MgSc4Al5 (P4/mmm), (110) surface, 4.5 Å film by DFT (PBEsol) -> surface energy σ 1.20 J/m²
rock-salt InP (Fm-3m), S substituting for P, 1 in 16 by DFT (PBEsol) -> energy of substitution -1.41 eV
ScAsS (P4/nmm, #129) by PBE0 -> calculated energy separation between the highest filled and lowest empty states 0.048 eV
ZrCuSiP (P4/nmm), Fe substituting for Cu, 1 in 8 by WC (remark: doubtful) -> density of states N(E) averaged over approximately E<sub>F</sub> ± 0.4 eV 0.268 states/eV per atom
TaWS<sub>2</sub>Se<sub>2</sub> (Pm, #6), chlorine atom occupying a selenium lattice site (Cl<sub>Se</sub>) (site 1 of 4), substituted fraction x = 1/8 by PET-OMat-S (machine-learned potential) (remark: doubtful: it includes the strain energy of another functional's geometry) -> energy of substitution 0.48 eV
PtCu(001) surface (I4<sub>1</sub>/amd, #141), thickness t = 3.8 Å by TM -> work function Φ 5.35 eV
TaPt (P4/mmm), (110) surface, 17.8 Å film by DFT-LDA -> work function Φ 4.43 eV
HfZr2PtSe8 (P2/m), As substituting for Se (next to 2 Pt and 1 Zr), 1 in 16 by DFT (r2SCAN) (remark: doubtful: it includes the strain energy of another functional's geometry) -> energy of substitution 1.10 eV
Cd6SSe5 (P31m) by PBEsol+D3 (remark: doubtful: it includes the strain energy of another functional's geometry) -> ΔH<sub>f</sub> -0.55 eV atom⁻¹
AgSbTe2 (Fd-3m), (110) surface, 15.0 Å film by DFT (r2SCAN) -> surface energy σ 0.27 J/m²
V<sub>4</sub>CuTe<sub>8</sub>(001) surface (F-43m, #216), thickness t = 16.1 Å by DFT (r2SCAN) -> surface energy σ 0.37 J/m²
Y<sub>5</sub>Fe<sub>2</sub> (C2/c, #15) by MACE-MPA-0 (machine-learned potential) -> lowest optical phonon frequency at Γ (imaginary shown as negative) 62.13 cm-1
Hf<sub>4</sub>GeC<sub>2</sub>P (P-6m2, #187), boron atom occupying a carbon lattice site (B<sub>C</sub>), substituted fraction x = 1/8 by DFT (r2SCAN) -> density of states N(E) averaged over approximately E<sub>F</sub> ± 0.4 eV 0.289 states/eV per atom
Y3BiTe2 (C2/m), La substituting for Y (site 2 of 2), 1 in 15 by DFT-LDA -> density of states N(E) averaged over approximately E<sub>F</sub> ± 0.4 eV 0.445 states/eV per atom
graphite (carbon) (P6<sub>3</sub>/mmc, #194), cobalt substitutional (Co<sub>C</sub>) (site 1 of 2), dopant: Co, 6.25% by PBEsol+DMFT -> maximum long-time d-shell magnetic moment in the paramagnetic phase 0.316 μ_B, largest instantaneous d-electron local moment 1.419 μ_B
Ca<sub>2</sub>Pt<sub>3</sub>ZnSi<sub>4</sub> (C222, #21), antimony atom occupying a silicon lattice site (Sb<sub>Si</sub>) (site 1 of 3), substituted fraction x = 1/12 by DFT (PBEsol) -> density of states N(E) averaged over approximately E<sub>F</sub> ± 0.4 eV 0.388 states/eV per atom